DFT (PBEsol) gives a silicon-for-arsenic substitution (site 4 of 4) in InGa₆As₇ (No. 44) (1 of 14 replaced) a substitution energy of 1.24 eV.

mBEEF predicts that a neutral vacant antimony site (site 1 of 3) in InGa₆As₄Sb₃ (No. 1) (supercell size: 28 atoms, reference: pure elements) (remark: doubtful: it includes the strain energy of another functional's geometry) has a formation energy of 2.90 eV.

r2SCAN+rVV10 gives a 2D form of AsP₃ (No. 8) (3 monolayers) (remark: doubtful) an electron affinity of 4.93 eV.

DFT (PBEsol) gives Mg₃BN₃ (No. 176) a hole mass (harmonic mean over directions) of 1.955 m_e, a shear modulus (Hill average) of 91.96 GPa, a Young's modulus (Hill average) of 226.1 GPa, an elastic constant C11 of 288.6 GPa and an elastic constant C12 of 64.73 GPa.

r2SCAN meta-GGA gives TiCoNiGa (No. 216) a lattice constant a of 5.845 Å.

r2SCAN+rVV10 gives a bismuth-for-tellurium substitution in Ag₂ZnSnS₃Te (No. 1) (1 of 5 replaced) (remark: doubtful: it includes the strain energy of another functional's geometry) a substitution energy of 1.14 eV.

DFT (PBEsol) gives ordered YIn₀.₂Al₀.₈ (No. 123) (remark: without LO-TO splitting) a highest zone-center phonon frequency of 238 cm-1.

r2SCAN meta-GGA predicts that a cobalt-for-ruthenium substitution in YRuIn₃ (No. 221) (1 of 6 replaced) has a density of states within about 0.4 eV of the Fermi level of 0.435 states/eV per atom.

DFT-LDA predicts that a neutral Ge-on-C antisite in Sc4InGeC2 (P-6m2) (32-atom cell) has a density of states within about 0.4 eV of the Fermi level of 0.536 states/eV per atom.

DFT (PBEsol) gives a thin film exposing the (101̄0) face of MgScCu₂ (≈11-Å-thick layer with the outermost Cu substituted by Pd, indices in the ordered crystal's lattice basis) a density of states within about 0.2 eV of the Fermi level of 0.638 states/eV per atom.

r2SCAN+rVV10 gives a neutral vacant iron site in Ba₃MgFe₂O₉ (No. 164) (supercell size: 30 atoms, reference: pure elements) a formation energy of 9.24 eV.

MGGAC predicts that a (0 0 1)-oriented surface of ordered Hf₀.₅Zr₀.₅Ga (No. 119) (t_film = 10.1 Å) has a density of states within about 0.2 eV of the Fermi level of 0.379 states/eV per atom.

HSE06 hybrid DFT predicts that a (112̄0)-oriented surface of Ga₄AlPSb₄ (No. 160) (t_film = 8.5 Å) has an electron affinity of 3.80 eV.

DFT (PBEsol) gives a (0 1 0)-oriented surface of Mn₂SbVO₆ (No. 14) (t_film = 5.4 Å) (remark: not the ground state) an electron affinity of 4.34 eV.

optB88-vdW predicts that CoAuIn₃ (No. 156) (remark: doubtful: it includes the strain energy of another functional's geometry) has a formation energy of 0.05 eV/atom.

r2SCAN meta-GGA predicts that a germanium-for-tin substitution in Cs₂ZnSnTe₄ (No. 121) (1 of 4 replaced) has a lattice constant a of 9.212 Å, a lattice constant c of 7.326 Å, a mean distance from the doped site to its 4 nearest neighbours of 2.621 Å and a change in volume per atom of -0.834 %.

HSE06 hybrid DFT predicts that the (11-20) surface of CdZn4Se4Te (R3m) (6.1 Å film) has an electron affinity of 3.47 eV.

HSE03 gives a lead-for-niobium substitution (14-fold site) in Ta₄Nb₃V (No. 123) (1 of 12 replaced) a density of states within about 0.4 eV of the Fermi level of 1.045 states/eV per atom.

PBEsol+DMFT gives a 2D form of AgCoCl₃ (No. 36) (layer number N = 1) (remark: not the ground state) a largest lasting moment of a d shell in the paramagnet of 2.889 μB and a largest instantaneous moment of a d shell of 2.909 μB.

HISS gives a (1 1 0)-oriented surface of Rb₂Cd₂SSe₂ (No. 12) (t_film = 4.1 Å) a calculated band gap of 3.31 eV.

r2SCAN+rVV10 predicts that CaY₂Se₄ (No. 74) has a volume of 27.9 Å³/atom.

DFT (PBEsol) predicts that a palladium-for-platinum substitution (site 1 of 3) in Yb₃Pt₄ (No. 148) (1 of 16 replaced) has a substitution energy of 0.31 eV.

When YCuO2 (phase not stated) is measured, the optical gap is 3.5 eV. DD-r2SCANH gives 3R-YCuO₂ a calculated widest gap near the Fermi level of 4.566 eV and a calculated gap between filled and empty levels of 4.566 eV.

r2SCAN meta-GGA gives BaMg₂AgGa (No. 107) a lowest optical phonon at the zone centre (negative if imaginary) of 79.67 cm⁻¹.